crystal; symmetry; case; method; remark; largest shift of a host atom [Å]
rhombohedral ordered Cs0.5Na0.5PbBr3; R3, rhombohedral; Na_i^{0}, 30-atom supercell; r2SCAN; -; 0.354
trigonal Mg3Y3PdAuCu; P3, trigonal; Au_i^{0}, 27-atom supercell; r2SCAN; -; 2.460
GeSiC; Cm; neutral Si vacancy (next to 1 C), 36-atom cell; r2SCAN; -; 0.388
orthorhombic Mg2Ag3In; Cmmm, orthorhombic; C_i^{0}, 36-atom supercell; r2SCAN; -; 0.617
trigonal Mg2Ga2S5; P-3m1, trigonal; H_i^{0}, 36-atom supercell; r²SCAN+D3(BJ); -; 0.351
Ta3W2Mo2P7; P3m1; neutral B interstitial, 42-atom cell; r2SCAN; -; 0.107
hexagonal TiSiO4; P6_3mc, hexagonal; Cu_i^{0}, 36-atom supercell; r2SCAN; -; 0.108
trigonal K3TiNb2O9; P-3m1, trigonal; O_i^{0}, 30-atom supercell; r2SCAN; -; 0.427
ZrBi; P213; neutral C interstitial, 32-atom cell; r2SCAN; -; 0.121
HfZrSSe3; P-3m1; neutral S interstitial, 48-atom cell; r²SCAN+D3(BJ); -; 1.060
trigonal Ca3CuIn3Si2; P31m, trigonal; O_i^{0}, 27-atom supercell; r2SCAN; -; 0.211
MgTi5; P-6m2; neutral Ti vacancy (site 3 of 3), 24-atom cell; r2SCAN; -; 1.485
Sc2Co3Al; R-3m; neutral B interstitial, 24-atom cell; r2SCAN; -; 0.630
Y4AsSe3; Pm-3m; neutral Y interstitial, 32-atom cell; r2SCAN; -; 0.879
monoclinic Li4Ba3Bi4; C2/m, monoclinic; Ba_i^{0}, 33-atom supercell; r2SCAN; -; 5.045
rhombohedral HfZr3WC5; R3m, rhombohedral; Hf_Zr^{0} (site 2 of 3), 30-atom supercell; r2SCAN; doubtful: the cells may differ in a second way, such as a distortion that only some of them made, so their differences needn't come from the stated change; 0.101
Ti6InBi; Pm-3; neutral He interstitial, 32-atom cell; r2SCAN; -; 0.173
cubic MgScRh4; F-43m, cubic; H_i^{0}, 24-atom supercell; PBEsol; -; 0.430
rhombohedral Cr3N2; R-3c, rhombohedral; C_i^{0}, 40-atom supercell; PBEsol; -; 0.113
MgCd2ZnSe4; P-42m; neutral Cd interstitial, 32-atom cell; HSE06; -; 0.211
monoclinic WTi2SiC4; Pm, monoclinic; Si_i^{0}, 32-atom supercell; r2SCAN; -; 1.762
orthorhombic ordered Sn0.5Ge0.25Si0.25O2; Imm2, orthorhombic; O_i^{0}, 36-atom supercell; HSE06; -; 0.576
monoclinic ordered K1.5Na0.5ZnSn; Pm, monoclinic; H_i^{0}, 32-atom supercell; r2SCAN; -; 0.312